First-principles data

Fe-Ni compound FeNi (R-3m), (11-20) facet, t_film = 6.3 Å / SevenNet-l3i5 (machine-learned potential) / surface energy per unit area 1.95 J/m²
hafnium titanium nitride HfTiN (Pmn2₁) / AM05 / calculated band gap 0.00 eV
GaS (R3m), sheet, 4 layers / PBE+D3(BJ) / energy of cleavage 0.31 J/m²
Pt-Cu compound PtCu (R-3m) / SevenNet-0 (machine-learned potential) / formation energy from the elements -0.05 eV atom⁻¹
Cd₂HgSeTe₂(11-20) surface (P3m1), t_film = 9.0 Å / PBEsol / VBM depth below vacuum 5.28 eV
r-boron nitride (R3m), 2D slab, 2 monolayers / rev-vdW-DF2 (remark: doubtful) / conduction band minimum below the vacuum level 1.52 eV [measured: BN (cubic, F-43m): electron affinity = -0.3 eV]
In₂CS(11-20) surface (P3m1), t_film = 3.8 Å / MACE-MPA-0 (machine-learned potential) / surface energy per unit area 0.52 J/m²
β-Ge3N4 (P63/m), (0001) surface, 7.7 Å film / PBE / VBM depth below vacuum 5.96 eV
hexagonal lithium peroxide, nitrogen-on-oxygen substitution (N_O), site fraction 1/16 / PBE+D3(BJ) / cell spin magnetic moment 1 μ_B / maximum local spin moment 0.551 μ_B
Ga4As3P (P-43m), neutral H interstitial, 32-atom cell, from the pure elements / PW91 / energy of formation 1.59 eV
Pt-Au compound PtAu (P-6m2) / PBEsol / cell volume per atom 16.0 Å^3/atom
ZnCr2O4 (I41/amd), neutral Li interstitial, 28-atom cell / PBE / calculated largest gap near EF 1.208 eV / calculated E_LUMO − E_HOMO 0.000 eV
PtS2 (P-3m1), sheet, 3 layers / LDA / calculated lowest direct bandgap 1.034 eV
scandium aluminum carbide ScAl₃C₃ (P6₃/mmc), neutral vacancy on the aluminum sublattice (V_Al) (3-fold site), calculated in a cell of 42 atoms / PBEsol (remark: doubtful: the moment doesn't fit the electron count, so bands are partly filled on this k-mesh) / cell spin magnetic moment 2.16 μ_B / maximum local spin moment 0.282 μ_B
TaSiC₂ (P6₃mc), boron-on-silicon substitution (B_Si), site fraction 1/8 / PBE / energy of substitution 1.68 eV
Fe₂PBr (P4mm), 2D slab, number of layers: 1 / PBE+D3(BJ) (remark: doubtful) / work function 5.48 eV
ScBC(11-20) surface (P6₃/mmc), t_film = 5.8 Å / r2SCAN / surface energy per unit area 2.21 J/m²
CSi₃ (P-4m2) / PBEsol / electronic density of states near the Fermi level (within about 0.4 eV) 0.149 states/eV per atom
Hf2ZrSe6 (P-3m1), neutral Se vacancy (site 1 of 3), 36-atom cell, from the pure elements / PBE+D3(BJ) / energy of formation 3.86 eV
Mg-Sc-Ga compound MgSc₂Ga₂ (P4/mbm), (100) facet, t_film = 7.2 Å / LDA / work function 3.78 eV
B1 magnesium oxide, neutral vacancy on the oxygen sublattice (V_O), 54-atom simulation cell, O-rich chemical potentials / LDA / energy of formation 7.56 eV
aluminum tantalum telluride AlTaTe₄ (P2/m) / LDA (VWN) (remark: doubtful: the k-mesh, or the interpolation on it, may be too coarse) / electronic density of states near the Fermi level (within about 0.2 eV) 0.339 states/eV per atom
rocksalt sodium chloride / HSE06@PBE / calculated lowest direct bandgap 6.494 eV [measured: band gap = 8.7 eV (single crystal, direct)]
Ru-Rh compound Ru₁₁Rh (Amm2), neutral hydrogen interstitial defect (Hᵢ), calculated in a cell of 36 atoms / r2SCAN / electronic density of states near the Fermi level (within about 0.4 eV) 0.767 states/eV per atom